LiGaI₃ [No. 162] by r2SCAN+rVV10 -> magnetization M 0.00 μB/atom
KSr₂ScSe₄ [No. 12] by r2SCAN -> E_form -2.03 eV/atom